Computed values

compound & case & functional & remark & initial-state adsorption energy E$_{ad}$ (negative for binding) [eV] & E(product) − E(separated reactants) [eV] \\
\hline
amorphous SiO$_2$ with a surface F coverage of 4.1 nm⁻² & etch step (*O)2SiF2 + FNO(g) → (*O)SiF3 + *ONO (FNO breaking the Si-O back bond; once the site has reacted with 1 HF), at the Si that starts bonded to F at 1.56, F at 1.57, O at 1.60 and O at 1.60 Å, whose 1.60 Å bond breaks, 1.45 nm² cell & HSE06-D3(BJ)//r2SCAN+rVV10 with a CCSD(T) cluster correction & not checked against measurements; one patch of a glass that a learned potential made; one site of one small amorphous model; the surface is metastable, as it has a lower form & -0.29 & -0.18 \\